crystal & space group & case & experiment & theory & remark & result \\
\hline
AlGa2N2P & P6_3mc, No. 186 & - & - & HSE & doubtful: it includes the strain energy of another functional's geometry & ΔEf -0.45 eV atom⁻¹ \\
Bi2Se3 & P31c & +2% biaxial strain in the (10-10) plane, other dimensions held & unstrained Bi2Se3 (R-3m): band gap = 0.3 eV (298 K) & revM06 & - & calculated direct gap Eg,dir 2.785 eV \\
AgAuGe4P4 & P2/c, No. 13 & - & - & GGA-PBEsol & - & density of states N(E) averaged over approximately EF ± 0.4 eV 0.304 states/eV per atom \\
TaMnRhPt & Pmmm & spins 120° spiral & - & GGA-PBEsol & doubtful & energy relative to the solution from a ferromagnetic initial guess 64.67 meV per Mn atom \\
PbCdSn2Se4 & P2/m & - & - & r2SCAN-L & - & ΔEf -0.51 eV atom⁻¹ \\
Ag2Pd5Te & I4mm, No. 107 & -1.2% uniaxial deformation along [001] & - & r²SCAN & - & density of states N(E) averaged over approximately EF ± 0.2 eV 0.393 states/eV per atom; E_strained − E_unstrained 0.524 meV per atom; stress along the uniaxial loading direction (positive for tension) -0.915 GPa \\
Mo2SSe3 & P3m1, No. 156 & (0001) plane strained biaxially by +1.5% & - & PET-OMat-S+D3(BJ) (machine-learned potential) & - & wavenumber of the lowest-lying optical phonon at the Brillouin zone centre (negative if imaginary) 26.07 cm-1 \\
Ga2Ag2Ca2Ba & R-3m, No. 166 & using the BaCa2Zn2Ga2 cell parameters & - & vdW-DF & - & calculated band gap 0.00 eV \\